First-principles data

At the r²SCAN+U level, Cr2AlBa2F11 in P32, #145 shows a ΔH_f of -3.6 eV atom⁻¹.

In the lab, Mg2TiO4 (Fd-3m) shows a formation enthalpy of -2164 kJ/mol (298 K). At the r2SCAN level, ordered inverse spinel magnesium orthotitanate shows a ΔH_f of -3.2 eV atom⁻¹.

At the r2SCAN level, ordered NiSn0.5Ge0.5 in Pbcm, #57 shows a ΔH_f of -0.2 eV atom⁻¹.

According to r²SCAN+U, Co6Zn2Sr12O25 in C2/m, #12 has a ΔH_f of -2.3 eV atom⁻¹.

According to r2SCAN, YFe4Ge2 in Pnnm has a ΔH_f of -0.3 eV atom⁻¹.

At the r²SCAN+rVV10 level, TmNiSn in Pnma shows a ΔH_f of -0.7 eV atom⁻¹.

At the r2SCAN level, Nb3Ti5 in Pmm2, #25 shows a ΔH_f of 0.1 eV atom⁻¹.

According to r2SCAN, Al2MnSi in P63/mmc, #194 has a ΔH_f of -0.2 eV atom⁻¹.

According to r²SCAN+rVV10, La2C2F in C2/c has a ΔH_f of -1.5 eV atom⁻¹.

According to HSE06, AlCdSbTe in R3m, #160 has a ΔH_f of -0.4 eV atom⁻¹.

According to r2SCAN, Ba3As2O6 in P-1, #2 has a ΔH_f of -2.5 eV atom⁻¹.

According to r2SCAN, Mo3RbSe3 in P63/m, #176 has a ΔH_f of -0.9 eV atom⁻¹.

At the rev-vdW-DF2 level, Sn3Te4 in R-3m, #166 shows a ΔH_f of -0.2 eV atom⁻¹.

At the r2SCAN level, Al5Co4Si in C2/m, #12 shows a ΔH_f of -0.4 eV atom⁻¹.

According to HSE06, ScMnBi2O6 in C2/c, #15 has a ΔH_f of -1.9 eV atom⁻¹.

At the r²SCAN+rVV10 level, EuPrTe2 in R-3m, #166 shows a ΔH_f of -1.8 eV atom⁻¹.